First-principles data

PBEsol run on TaTi3Si3Ge (Pm) finished: formation energy = -0.71 eV per atom
PBE run on trigonal NbTa3N4 (P3m1) finished: formation energy = -0.78 eV per atom
PBEsol run on rhombohedral LaAs2FeO6 (R3m) finished: formation energy = -1.73 eV per atom
SevenNet-l3i5 (machine-learned potential) run on CeCuSn (P63mc) finished: formation energy = -0.47 eV per atom